DFT results

(001)-oriented B6Sc3Si surface (Pmma, no. 51) | PET-MAD, on structures that it relaxed and DFT didn't (remark: on (001), next to Si) | dissociative adsorption energy of H2O with fragments on neighboring sites, relaxed and evaluated with a machine-learned potential -1.12 eV
(001)-oriented AlCo4Fe6Mn surface (Pmm2, no. 25) | PET-MAD, on structures that it relaxed and DFT didn't (remark: on the second side of (001), O next to Al and Mn, H to Mn) | dissociative adsorption energy of H2O with fragments on neighboring sites, relaxed and evaluated with a machine-learned potential -1.99 eV